We ran ωB97M-V//ωB97X-D3(BJ) on the gas-phase dissociation MoO2FCl → MoO2Cl + F (remark: not checked against measurements) and found that its bond dissociation energy at 0 K is 5.48 eV.
When the unimolecular gas-phase decomposition of Si(NCO)3 to Si(NCO)2 + NCO is calculated with CCSD(T)//ωB97X-D3(BJ) (remark: not checked against measurements), the bond dissociation energy at 0 K is 3.24 eV.
We ran ωB97M-V//ωB97X-D3(BJ) on the gas-phase dissociation ZnH(OtBu) → ZnH + OtBu (remark: not checked against measurements) and found that its bond dissociation energy at 0 K is 3.80 eV.
When the gas-phase dissociation AsHBr → AsBr + H is calculated with CCSD(T)//ωB97X-D3(BJ) (remark: not checked against measurements), the bond dissociation energy at 0 K is 2.73 eV.
We ran CCSD(T)//ωB97X-D3(BJ) on the gas-phase dissociation SiMe3(OMe) → SiMe2(OMe) + CH3 (remark: not checked against measurements) and found that its bond dissociation energy at 0 K is 3.98 eV.
We ran B2GP-PLYP-D3(BJ)//ωB97X-D3(BJ) on the gas-phase bond fission of ZnClBr yielding ZnCl + Br (remark: not checked against measurements) and found that its bond dissociation energy at 0 K is 3.80 eV.
When the gas-phase dissociation GaCl3(NCMe) → GaCl2(NCMe) + Cl (NCMe: acetonitrile) is calculated with PBE0-D3(BJ)//ωB97X-D3(BJ) (remark: not checked against measurements), the bond dissociation energy at 0 K is 4.37 eV.
When the gas-phase dissociation BCl3(OH2) → BCl3 + H2O is calculated with ωB97M-V//ωB97X-D3(BJ) (remark: not checked against measurements), the bond dissociation energy at 0 K is 0.24 eV.